Calculated properties

Within DFT (r2SCAN), the (110) surface of Mg3ZnInGa7Te16 in P-4 is found to have a γ_surf of 0.41 J/m². Within DFT (r2SCAN), the (3 1 0) face of tetragonal ZrPt8Be4 in I4/mmm, No. 139 is found to have a γ_surf of 1.79 J/m². orthorhombic NaTaO3 in Pnma (element: Na) was studied in r2SCAN, harmonic, where its softest optical mode frequency at the Γ point (r2SCAN, negative for an unstable mode) equals 57 cm^-1, its highest optical phonon frequency at the Gamma point calculated with r2SCAN without LO/TO splitting equals 948 cm^-1, its lowest phonon frequency at cell-doubling wave vectors from r2SCAN (negative values denote imaginary modes) equals 44 cm^-1, its softest unstable phonon frequency calculated with the r2SCAN functional (negative, or 0 if there is none) equals 0 cm^-1, its upper limit of the r2SCAN phonon spectrum equals 948 cm^-1 and its phonon DOS centroid (r2SCAN) equals 326 cm^-1. The (2 1 1) face of cubic KMoO3 in Pm-3m, No. 221 was studied in r2SCAN+rVV10, where its vacuum work function equals 3.64 eV.